Task: estimate the r2SCAN with a full core hole result for an O atom (neighbours In at 2.10 Å (which has 5 O), In at 2.12 Å (5 O), In at 2.30 Å (6 O), In at 2.31 Å (5 O); 2.43 Å from the defect) at an O vacancy (charge 0; the missing O was bonded to 4 In; nearest metals In at 1.9 Å, In at 2.3 Å, In at 2.5 Å, In at 2.7 Å and Zn at 3.1 Å) in amorphous In-Zn oxide (In:Zn = 5:1) (1 eV broadening, energy scale calibrated to ZnO's measured peak) (remark: not checked against measurements; a learned potential made the glass; it may ionize in a larger cell).
Answer: peak cross-section of the O K-edge absorption (1st of 3 peaks) 1.04 Mb, peak cross-section of the O K-edge absorption (2nd of 3 peaks) 0.80 Mb and peak cross-section of the O K-edge absorption (3rd of 3 peaks) 0.64 Mb

Task: estimate the r2SCAN with a full core hole result for an O atom (neighbours Ga at 1.87 Å (which has 5 O), In at 1.99 Å (5 O), In at 2.17 Å (6 O); 2.56 Å from the defect) at an O vacancy (charge +2; the missing O was bonded to 2 In and 2 Ga; nearest metals In at 2.2 Å, Ga at 2.3 Å, Ga at 2.4 Å, In at 2.7 Å and Ga at 3.3 Å) in amorphous InGaZnO4 (1 eV broadening, energy scale calibrated to ZnO's measured peak) (remark: not checked against measurements; a learned potential made the glass).
Answer: peak cross-section of the O K-edge absorption (1st of 3 peaks) 0.65 Mb, peak cross-section of the O K-edge absorption (2nd of 3 peaks) 1.00 Mb and peak cross-section of the O K-edge absorption (3rd of 3 peaks) 0.72 Mb

Task: estimate the r2SCAN with a full core hole result for an O atom (neighbours Ga at 1.85 Å (which has 4 O), Ga at 1.88 Å (4 O), In at 2.20 Å (5 O)) in amorphous In-Ga-Zn oxide (In:Ga:Zn = 3:2:1) (defect-free, quenched sample 6, 1 eV broadening, energy scale calibrated to ZnO's measured peak) (remark: not checked against measurements; a learned potential made the glass).
Answer: peak cross-section of the O K-edge absorption (1st of 2 peaks) 1.12 Mb and peak cross-section of the O K-edge absorption (2nd of 2 peaks) 0.42 Mb